DFT results

Formula & Space group & System & Functional & Remark & Result \\
\hline
calcium ferrite & I4_1/amd & - & MS2 & doubtful & harmonic average of the effective mass of holes over crystal directions 3.679 mₑ \\
Cd3STe5Zn3 & Cm & -1% (001) biaxial strain & DFT-LDA & - & harmonic average of the effective mass of holes over crystal directions 0.190 mₑ; energy relative to the unstrained structure 1.692 meV atom⁻¹; average in-plane normal stress (+ tensile, − compressive) -0.958 GPa \\